compound  case  functional  remark  lowest optical-branch frequency at the BZ center (negative for an imaginary mode) [cm⁻¹]
HfTe2  sheet  DFT-PBE  doubtful  93.74